MS2 predicts that a (110) slab of ordered Sc<sub>0.6</sub>In<sub>0.2</sub>Al<sub>0.2</sub>N (No. 107) (film 4.5 angstroms in thickness) has an ionization potential of 3.82 eV.
PBEsol gives a (001) film of NaAsF6 (about 8 Å thick (on the ordered crystal's own axes), with Br for the outermost F) an ionization potential of 7.41 eV.
PBE+rVV10L predicts that a sheet of 2H-WTe<sub>2</sub> (No. 194) (N = 4 layers) has an ionization potential of 4.67 eV.
r2SCAN gives a (001) slab of scandium aluminum nitride Sc<sub>2</sub>AlN<sub>3</sub> (No. 139) (film 6.5 angstroms in thickness) an ionization potential of 3.13 eV.
Experiment gives CdS (phase not stated) an ionisation energy of 6.7 eV (single crystal, (110) face, 1x1 surface). PBE+D3 predicts that a (110) slab of hawleyite (CdS) (film 6.2 angstroms in thickness) has an ionization potential of 5.71 eV.
PBE predicts that the (110) surface of MgZnO2 (P4/mmm) (6.4 Å film) has an ionization potential of 4.57 eV.
PBE predicts that a (11-20) slab of ordered In<sub>0.5</sub>Al<sub>0.5</sub>As<sub>0.5</sub>P<sub>0.5</sub> (No. 156) (film 6.2 angstroms in thickness) has an ionization potential of 5.45 eV.
LDA predicts that a (110) slab of chalcopyrite CuGaSe<sub>2</sub> (film 5.9 angstroms in thickness) has an ionization potential of 5.61 eV.
r2SCAN gives the (11-20) surface of KO3Br (R3m) (14.8 Å film) an ionization potential of 6.69 eV.
AM05 predicts that a (11-20) slab of rubidium lanthanum oxide RbLaO<sub>2</sub> (No. 166) (film 7.5 angstroms in thickness) has an ionization potential of 2.82 eV.
As measured, Bi2O2Se (I4/mmm) has an ionisation energy of 5.1 eV (n-type, valence band level). HSE06@PBE predicts that a (101) slab of Bi<sub>2</sub>O<sub>2</sub>Se (No. 139) (film 11.2 angstroms in thickness) has an ionization potential of 5.15 eV.
r2SCAN gives a sheet of ordered ScSbSeS<sub>0.5</sub>Te<sub>1.5</sub> (remark: doubtful) an ionization potential of 5.56 eV.
PBEsol gives a (110) slab of indium gallium phosphide InGa<sub>2</sub>P<sub>3</sub> (No. 36) (film 7.7 angstroms in thickness) an ionization potential of 5.54 eV.
PBE+D3(BJ) predicts that a sheet of 2H-CdI<sub>2</sub> (N = 4 layers) has an ionization potential of 6.24 eV.
Measurements on ZnS (phase not stated) find an ionisation energy of 7.5 eV. PBE predicts that the (10-10) surface of 4H-ZnS (P63mc) (6.7 Å film) has an ionization potential of 5.94 eV.
PBE0@PBE predicts that a sheet of ordered W<sub>0.5</sub>Mo<sub>0.5</sub>S<sub>0.5</sub>Te<sub>1.5</sub> (No. 26) (thickness 1 layer) (remark: doubtful) has an ionization potential of 5.22 eV.
PBE+D3 gives a sheet of Janus SnSSe (P3m1) (3 layers) (remark: doubtful) an ionization potential of 6.38 eV.
Measurements on SiO2 (amorphous) find an ionisation energy of 9.4 eV. PBE0@PBE gives a (110) slab of SiO<sub>2</sub> (No. 82) (film 12.5 angstroms in thickness) an ionization potential of 9.92 eV.
PBE+D3(BJ) predicts that a sheet of ordered SiAs<sub>0.5</sub>P<sub>0.5</sub> (No. 8) (thickness 1 layer) (remark: doubtful) has an ionization potential of 5.65 eV.
PBE predicts that the (11-20) surface of w-BN (P63mc) (3.8 Å film) has an ionization potential of 6.20 eV.
Experimentally, TiO2 (phase not stated) has an ionisation energy of 7.3 eV. PBE gives a (010) slab of brookite TiO<sub>2</sub> (film 13.9 angstroms in thickness) an ionization potential of 7.74 eV.
HSE06+D3(BJ) gives a (010) slab of β-LiAsSe<sub>2</sub> (film 8.1 angstroms in thickness) an ionization potential of 5.72 eV.
Experiment gives Bi2Te3 (R-3m) an ionisation energy of 5.3 eV (photoemission threshold). LDA predicts that a sheet of bismuth telluride Bi<sub>2</sub>Te<sub>3</sub> (No. 166) (N = 2 layers) has an ionization potential of 5.23 eV.
PBEsol gives a (10-11) slab of scandium oxide Sc<sub>2</sub>O<sub>3</sub> (No. 164) (film 10.3 angstroms in thickness) an ionization potential of 2.67 eV.
PBEsol predicts that a sheet of Mo<sub>3</sub>SeS<sub>2</sub>Te<sub>3</sub> (remark: doubtful) has an ionization potential of 4.67 eV.
PBEsol predicts that a (010) slab of indium gallium arsenide InGa<sub>2</sub>As<sub>3</sub> (No. 44) (film 12.5 angstroms in thickness) has an ionization potential of 4.84 eV.
PBEsol predicts that a (11-20) slab of InGaNAs (No. 160) (film 3.6 angstroms in thickness) has an ionization potential of 5.25 eV.
PBE0@PBE gives a (010) slab of ordered ZnS<sub>0.5</sub>Se<sub>0.5</sub> (No. 26) (film 20.5 angstroms in thickness) an ionization potential of 6.82 eV.
optB86b-vdW gives a sheet of W2Se3S (Cm) (1 layer) (remark: doubtful) an ionization potential of 5.54 eV.
revPBE gives the (11-20) surface of CdZn3S2Se2 (P3m1) (6.0 Å film) an ionization potential of 5.85 eV.
r2SCAN+D3(BJ) predicts that a sheet of magnesium chloride MgCl<sub>2</sub> (No. 51) (thickness 1 layer) has an ionization potential of 7.91 eV.
HSE06@PBE predicts that a (10-10) slab of wurtzite AlP (film 10.0 angstroms in thickness) has an ionization potential of 6.15 eV.